Simulation summary

crystal  system  functional  remark  decades of uptake selectivity, oxidised Co over SiO2, at 150 °C  decades of uptake selectivity, oxidised Co over SiO2, at 250 °C  decades of uptake selectivity, oxidised Co over SiO2, at 350 °C
wurtzite CoO(0001) with 5.7 bridging OH per nm² (a model of cobalt's native oxide) versus amorphous SiO2 with 4.1 OH per nm²  initial uptake of (cyclopentadienyl)tris(dimethylamido)hafnium with no inhibitor, precursor at 10 Pa  transition-state theory on HSE06-D3(BJ)//r²SCAN+rVV10 (no better than guessing on published processes)  r2SCAN+rVV10 missed its lab check on sticking probabilities; first steps on ideal surfaces, not a film's selectivity; one patch of a glass that a learned potential made; the slab has a lower form; this approach missed its lab check on selectivity; uptake on oxidised Co may be too high  0.0  0.0  0.0